Pb4Zr3TiO12 (I4mm, No. 107), (100) face, terminated by Pb4O4 over Zr3TiO8, from the bulk band edges
functional: r²SCAN
electron affinity: 2.6 eV

YRh4B4 (P42/nmc, No. 137), (001) face, terminated by a half-occupied layer of Y over Rh2B2
functional: r²SCAN
surface energy: 1.8 J/m²

monoclinic ZrO2 (P21/c, No. 14), defect pair of a Ga dopant on a Zr site and an Y dopant on a Zr site
functional: r²SCAN
remark: the host may rearrange around Ga_Zr–Y_Zr(0)
metastable transition level above valence band (0/-1): 0.75 eV

AgP15 (P-1, No. 2), (1-11) face, terminated by 3 P over 3 P and 3 P
functional: r2SCAN+rVV10
surface energy: 0.2 J/m²

DyCr2Si2 (I4/mmm), (103) surface, ending in Cr over Si
functional: r²SCAN
tensile surface stress averaged over directions: 0.6 N/m

C12H10MgO5S (C2/c, No. 15), N dopant on an O site, Wyckoff position 8f (0.02, 0.24, 0.97)
functional: DD-RSH-CAM
transition level above valence band (0/-1): 2.88 eV
transition level below conduction band (0/-1): 3.15 eV

GeAs4Se7 (P-3m1, No. 164), Se vacancy, 2d position, fractional coordinates 1/3, 2/3, 0.65
functional: r2SCAN+rVV10 with HSE06 band edges
remark: further charges may be stable
transition level above valence band (+2/0): 0.14 eV
transition level below conduction band (+2/0): 0.60 eV

MoSeS (P-3m1, No. 164), (0001) face, terminated by S over Mo
functional: r2SCAN+rVV10
outer atoms move out from slab middle (S): 0.00 Å

CrRh3 (Pm-3m, No. 221), (111) face, terminated by CrRh3 over CrRh3
functional: r²SCAN
outer atoms move out from slab middle (Cr): -0.02 Å
outer atoms move out from slab middle (Rh): -0.06 Å

CaCTeO5 (Pbca, No. 61), neutral O vacancy, Wyckoff position 8c at (0.16, 0.5, 0.42), O-rich limit
functional: r²SCAN
unrelaxed formation energy: 3.43 eV
change of net moment: 0.0 μB

orthorhombic CrB, (010) face, terminated by Cr over B
functional: r²SCAN
work function: 4.3 eV
lab value: CrB (Cmcm): work function 3 eV (thermionic emission)

InGaZnO4 (P2/m, No. 10), defect pair of a N dopant on an O site and a Zn vacancy, chemically ordered alloy
functional: HSE06
remark: the host may rearrange around N_O–v_Zn(+5); N_O–v_Zn(+5) may not be converged; N_O–v_Zn can rearrange into a lower defect; N_O(+4) may not be converged; the host may rearrange around v_Zn(+1); a lower state of v_Zn(+1) may be missing
binding energy (positive if they attract) (N_O(+4) + v_Zn(+1) → N_O–v_Zn(+5)): 3.53 eV

Ga2SbAs (I-42d), Sb vacancy
functional: r2SCAN+rVV10 with HSE06 band edges
unpaired electrons (charge +1): 0.00
unpaired electrons (charge -1): 0.00
unpaired electrons (charge -2): 1
unpaired electrons (charge -3): 0.00

HfSiO4 (I41/amd), N on O's site next to interstitial H
functional: HSE06
remark: N_O–H_i(+6) may not be converged; the host may rearrange around N_O–H_i(+6); N_O(+5) may not be converged; the host may rearrange around N_O(+5)
binding energy (positive if they attract) (N_O(+5) + H_i(+1) → N_O–H_i(+6)): -1.07 eV

Hf3ZrO8 (P-1), (11-2) surface, ending in 2 O over 2 O and 2 O, from the bulk band edges
functional: r²SCAN
electron affinity: 2.8 eV

KPaI6 (C2/m, No. 12)
functional: r2SCAN+rVV10
formation energy: -1.2 eV per atom